bare Mo(110), bis(diethylamino)silane adsorbed on a full inhibitor layer of aniline (bound by aniline → C6H6N* + ½ H2; 2.6 per nm²), 1.54 nm² cell, gas at 10 Pa by transition-state theory on optB88-vdW//r2SCAN+rVV10 (remark: not checked against measurements; with estimated vibrations) -> log10 of the equilibrium fractional coverage by the intact molecule, ignoring reactions (250 °C) -6.9
bare Ru(0001) slab, Mo(C6H6)2 adsorbed, 1.01 nm² supercell, gas pressure 10 Pa by transition-state theory on optB88-vdW//r2SCAN+rVV10 (remark: not checked against measurements; a structure isn't fully relaxed; crowded by its periodic images; the adsorbed molecule has a nearly broken bond) -> log10 of the equilibrium fractional coverage by the intact molecule, ignoring reactions (250 °C) 0.0
bare Cu(111) slab, HfCl4 adsorbed on a full inhibitor layer of ethanol (bound by EtOH → C2H5O* + ½ H2; 4.7 per nm²), less one molecule per cell,, 1.48 nm² supercell, gas pressure 10 Pa by transition-state theory on optB88-vdW//r2SCAN+rVV10 (remark: not checked against measurements; includes a rearrangement of the surface; the inhibitors move aside, over an unknown barrier; with estimated vibrations) -> log10 of the equilibrium fractional coverage by the intact molecule, ignoring reactions (250 °C) 0.0
amorphous SiO2 with 4.1×10¹⁴ OH/cm², tetrakis(dimethylamido)hafnium adsorbed on a full inhibitor layer of butanoic acid (bound by nPrCOOH + OH* → C4H7O2* + H2O; 3.4 per nm²), less one molecule per cell,, 1.45 nm² supercell, gas pressure 10 Pa by transition-state theory on ωB97M-V//r2SCAN+rVV10 (remark: not checked against measurements; one patch of a glass that a learned potential made; the slab has a lower form; with estimated vibrations) -> log10 of the equilibrium fractional coverage by the intact molecule, ignoring reactions (250 °C) -8.8
hydroxylated m-ZrO2(-111), bridging OH coverage 4.5 nm⁻², bis(ethylcyclopentadienyl)ruthenium adsorbed on a full inhibitor layer of acetylacetone (enol) (bound by Hacac + OH* → C5H7O2* + H2O; 3.0 per nm²), less one molecule per cell,, 1.33 nm² supercell, gas pressure 10 Pa by transition-state theory on HSE06-D3(BJ)//r2SCAN+rVV10 (remark: not checked against measurements; the reference layer relaxed to a lower form; with estimated vibrations) -> log10 of the equilibrium fractional coverage by the intact molecule, ignoring reactions (250 °C) -4.3
amorphous HfO2 with 6.7×10¹⁴ OH/cm², diethyl sulfide adsorbed, 1.19 nm² supercell, gas pressure 10 Pa by transition-state theory on rev-vdW-DF2//r2SCAN+rVV10 (remark: not checked against measurements; one patch of a glass that a learned potential made) -> log10 of the equilibrium fractional coverage by the intact molecule, ignoring reactions (250 °C) -3.6
amorphous Si3N4, surface groups: 4.3 NH2/nm² + 4.3 NH/nm², MoCl5 adsorbed on a full inhibitor layer of 2,2,6,6-tetramethyl-3,5-heptanedione (enol) (bound by Hthd + NH2* → C11H19O2* + NH3; 1.7 per nm²), less one molecule per cell,, 1.16 nm² supercell, gas pressure 10 Pa by transition-state theory on optB88-vdW//r2SCAN+rVV10 (remark: not checked against measurements; one patch of a glass that a learned potential made; the adsorbed precursor is ionized, so this holds only at about one per cell; the reference layer relaxed to a lower form; the slab has a lower form; with estimated vibrations) -> log10 of the equilibrium fractional coverage by the intact molecule, ignoring reactions (400 °C) -3.6
bare W(110) slab, Mo(CO)6 adsorbed on a full inhibitor layer of hexafluoroacetylacetone (enol) (bound by Hhfac → C5HO2F6* + ½ H2; 2.0 per nm²), 1.48 nm² supercell, gas pressure 10 Pa by transition-state theory on r2SCAN+rVV10 (remark: not checked against measurements; with estimated vibrations) -> log10 of the equilibrium fractional coverage by the intact molecule, ignoring reactions (250 °C) -7.5
amorphous Al2O3 with 7.2×10¹⁴ OH/cm², pyrrole adsorbed, 1.11 nm² supercell, gas pressure 10 Pa by transition-state theory on HSE06-D3(BJ)//r2SCAN+rVV10 (remark: not checked against measurements; includes a surface proton's move; one patch of a glass that a learned potential made; the slab has a lower form) -> log10 of the equilibrium fractional coverage by the intact molecule, ignoring reactions (250 °C) -2.8
clean (100)-oriented TiN surface, bis(ethylcyclopentadienyl)ruthenium adsorbed on a full inhibitor layer of isopropanol (bound by iPrOH → C3H7O* + ½ H2; 5.0 per nm²), less one molecule per cell,, 1.78 nm² supercell, gas pressure 10 Pa by transition-state theory on r2SCAN+rVV10 (remark: not checked against measurements; with estimated vibrations) -> log10 of the equilibrium fractional coverage by the intact molecule, ignoring reactions (250 °C) -8.6
Co native oxide surface model: wurtzite CoO(0001), 5.7 OH/nm², all bridging, tetrakis(dimethylamido)hafnium adsorbed on a full inhibitor layer of aniline (bound by aniline + OH* → C6H6N* + H2O; 3.6 per nm²), less one molecule per cell,, 1.40 nm² supercell, gas pressure 10 Pa by transition-state theory on r2SCAN+rVV10 (remark: not checked against measurements; with estimated vibrations) -> log10 of the equilibrium fractional coverage by the intact molecule, ignoring reactions (250 °C) -6.3
H-capped silicon (100)-(2×1) surface, one H on each atom of the dimers, tricarbonyl(1,3-cyclohexadiene)ruthenium adsorbed, 1.18 nm² supercell, gas pressure 10 Pa by transition-state theory on rev-vdW-DF2//r2SCAN+rVV10 (remark: not checked against measurements) -> log10 of the equilibrium fractional coverage by the intact molecule, ignoring reactions (250 °C) -10.1
bare Co(0001) slab, bis(ethylcyclopentadienyl)ruthenium adsorbed on a full inhibitor layer of (dimethylamino)trimethylsilane (bound by SiMe3(NMe2) → SiC5H14N* + ½ H2; 2.0 per nm²), 1.47 nm² supercell, gas pressure 10 Pa by transition-state theory on r2SCAN+rVV10 (remark: not checked against measurements; with estimated vibrations) -> log10 of the equilibrium fractional coverage by the intact molecule, ignoring reactions (250 °C) -6.6
AlN(0001) with 75% of the surface Al atoms bearing NH2 and 25% bearing NH3, tetrakis(dimethylamido)molybdenum adsorbed, 1.00 nm² supercell, gas pressure 10 Pa by transition-state theory on optB88-vdW//r2SCAN+rVV10 (remark: not checked against measurements; the polar slab has an unscreened field) -> log10 of the equilibrium fractional coverage by the intact molecule, ignoring reactions (250 °C) -6.1